DFT results

Within MS1, Ni4S4Zr in I-42m is found to have a mean density of states in a window of roughly ±0.2 eV centred on EF of 0.892 states/eV per atom.

Within HSE06, Ir2LaZn2 in I4/mmm is found to have a mean density of states in a window of roughly ±0.2 eV centred on EF of 0.438 states/eV per atom.

Pd4Ti3 in I4/mmm was studied in r2SCAN, where its mean density of states in a window of roughly ±0.2 eV centred on EF equals 0.906 states/eV per atom.

Within r2SCAN, Co3Fe3Pt2 in Fmmm (remark: doubtful: it relaxed to a cell whose proportions differ from the given one's by over 8%) is found to have a mean density of states in a window of roughly ±0.2 eV centred on EF of 0.667 states/eV per atom, a spin polarization near the Fermi level of -62.36 % and a largest local magnetic moment (spin contribution) of 3.220 μ_B.

Al6TaW2 in C222 was studied in PBEsol, where its mean density of states in a window of roughly ±0.2 eV centred on EF equals 0.724 states/eV per atom.

ZnAl2B6 in P6/mmm was studied in SCAN, where its mean density of states in a window of roughly ±0.2 eV centred on EF equals 0.096 states/eV per atom.

Within LAK, Al2C3Hf2 in C2/m is found to have a mean density of states in a window of roughly ±0.2 eV centred on EF of 0.230 states/eV per atom.

Ga2GePtSr in I4mm (pressure: 10 GPa) was studied in AM05, where its mean density of states in a window of roughly ±0.2 eV centred on EF equals 0.354 states/eV per atom.

Co5Cu in P2/m (-1.5% isotropic strain within the (010) plane) was studied in TPSS, where its mean density of states in a window of roughly ±0.2 eV centred on EF equals 0.964 states/eV per atom, its spin polarization near the Fermi level equals -68.14 % and its largest local magnetic moment (spin contribution) equals 1.620 μ_B.

Within BEEF-vdW, Ca2Ag3Ga in R-3m is found to have a mean density of states in a window of roughly ±0.2 eV centred on EF of 0.563 states/eV per atom.

Within OFR2, AuInSb in F-43m (constrained to the InNiSb lattice) is found to have a mean density of states in a window of roughly ±0.2 eV centred on EF of 0.516 states/eV per atom and an average Fermi velocity of 7.820 10⁵ m/s.

Within LDA, a 2D sheet of ordered ReSSe0.5Te0.5 (constrained to the W2S2SeTe lattice) is found to have a mean density of states in a window of roughly ±0.2 eV centred on EF of 0.387 states/eV per atom.

Within PBEsol+SOC, Al2Hf2Ir2MnNi in P-4m2 (constrained to the Ti2MnIr2NiAl2 lattice) is found to have a mean density of states in a window of roughly ±0.2 eV centred on EF of 0.450 states/eV per atom.

GeHf2 in I4/mcm (-1.5% uniaxial strain parallel to [110]) was studied in HSE06 (remark: doubtful), where its mean density of states in a window of roughly ±0.2 eV centred on EF equals 0.355 states/eV per atom.

Pt6SbZn in P4/mmm (-1.2% isotropic strain within the (001) plane) was studied in PBEsol, where its mean density of states in a window of roughly ±0.2 eV centred on EF equals 0.518 states/eV per atom, its ΔE vs. the undeformed cell equals 4.003 meV per atom and its average in-plane stress (σxx + σyy)/2 (tensile > 0) equals -3.518 GPa.

Within AM05, FeGa5U in P4/mmm is found to have a mean density of states in a window of roughly ±0.2 eV centred on EF of 0.902 states/eV per atom, a spin polarization near the Fermi level of 1.43 % and a largest local magnetic moment (spin contribution) of 1.189 μ_B.

Within SOGGA, Pt3V in Pmmn is found to have a mean density of states in a window of roughly ±0.2 eV centred on EF of 0.879 states/eV per atom.

Rh3W in Pm-3m was studied in WC, where its mean density of states in a window of roughly ±0.2 eV centred on EF equals 0.734 states/eV per atom and its average Fermi velocity equals 3.896 10⁵ m/s.

In5MgZr4 in P4/mmm was studied in r2SCAN, where its mean density of states in a window of roughly ±0.2 eV centred on EF equals 0.517 states/eV per atom.

Within SCAN+rVV10, Al2C5Mo2V in R3m is found to have a mean density of states in a window of roughly ±0.2 eV centred on EF of 0.393 states/eV per atom.

Within MGGAC, CoNiRe6 in P-6m2 is found to have a mean density of states in a window of roughly ±0.2 eV centred on EF of 0.787 states/eV per atom.

CoCu4Ti3 in P4mm was studied in rSCAN, where its mean density of states in a window of roughly ±0.2 eV centred on EF equals 0.968 states/eV per atom.

BiNb2Ni in P2_1/m (+1% isotropic strain within the (010) plane) was studied in HSEsol+SOC, where its mean density of states in a window of roughly ±0.2 eV centred on EF equals 0.544 states/eV per atom, its ΔE vs. the undeformed cell equals 1.469 meV per atom and its average in-plane stress (σxx + σyy)/2 (tensile > 0) equals 1.127 GPa.

Within PBEsol, AuBiLaSb in Pmm2 (-3% uniaxial strain parallel to [001]) is found to have a mean density of states in a window of roughly ±0.2 eV centred on EF of 0.374 states/eV per atom, a ΔE vs. the undeformed cell of 3.719 meV per atom and an axial stress under uniaxial loading (tensile positive) of -1.465 GPa.